Calculated properties

| Crystal | System | Functional | Remark | ΔγGB (specific resistance change from the clean GB) [fΩ m²] | Resistance-area product [fΩ m²] | 1 − T̄ (T̄ = mean electron transmission probability) [%] | Specific Landauer conductance (per unit area) [×10¹⁵ S/m²] |
|---|---|---|---|---|---|---|---|
| Co replacing Si at the (131) twin boundary of C54-type TiSi2 | 1.37 solutes/nm², a < b < c setting | r²SCAN + Landauer transport | this method missed its lab check on pure metals' clean boundaries; may not be converged | 0.010 | 1.95 | 54.9 | 0.2816 |